1. Cd4MgS3Te2 [R3m]: SevenNet-0+D3(BJ) (machine-learned potential) G_H 11.10 GPa, Young's modulus E in the Hill approximation 30.91 GPa, elastic tensor component C11 64.57 GPa, elastic tensor component C12 38.36 GPa, elastic tensor component C13 36.97 GPa, elastic tensor component C33 77.76 GPa
2. Ta-Mn-Ir-Al compound TaMnIrAl [F-43m]: MACE-MPA-0 (machine-learned potential) G_H 89.08 GPa, Young's modulus E in the Hill approximation 237.2 GPa, elastic tensor component C11 306.8 GPa, elastic tensor component C12 198.7 GPa, elastic tensor component C44 124.5 GPa, Poisson's ratio from the Hill-averaged bulk and shear moduli 0.332